Formula	Case	Theory	Remark	Result
amorphous InGaZnO4 with 6.9 OH groups/nm²	F atom (in a molecule with no bond to the surface; bonded to Cl) of intact adsorbed ClF3, coverage 0.86 per nm²	r2SCAN ΔSCF on r2SCAN+rVV10 geometries	not checked against measurements; one small patch, and a learned potential made the glass; the surface is metastable, as it has a lower form; at best metastable, as a reacted form is lower	initial-state part of the F 1s shift (relative to F bonded to Cl in gaseous ClF3, 1.71 Å from its heavy neighbour) -0.54 eV
bare hexagonal La2O3(0001)	F atom (in C4F3; bonded to C; F-C 1.36 Å; one of 2 alike) of reacted hexafluorobutadiene (split into 3 × F (on La) and C4F3 (on La and O)), coverage 0.83 per nm²	r2SCAN ΔSCF on r2SCAN+rVV10 geometries	not checked against measurements; other products may be lower	initial-state part of the F 1s shift (relative to F bonded to C in gaseous C4F6, a weighted mean over 6 such atoms) -1.39 eV